AgMg₂AlS₄ (I4̄2m) was studied in DD-RSH-CAM with spin-orbit coupling, where its calculated DD-RSH-CAM E_g(min. direct) − E_g(fundamental) equals 0.20 eV.
Within DD-RSH-CAM with spin-orbit coupling, Bi₂O₃ (C2/c) is found to have a calculated DD-RSH-CAM E_g(min. direct) − E_g(fundamental) of 0.26 eV.